1. an α-In2Se3-type monolayer of GaInSe2Te (Se-Ga-Te-In-Se from the bottom), the polar form is the one with its fourfold metal below, uniform polarization reversal at fixed lattice, at the transition state: r2SCAN+rVV10 (remark: not checked against measurements; rough, as the gap is nearly or fully closed) In-Te distance for In with 4 neighbors 2.71 Å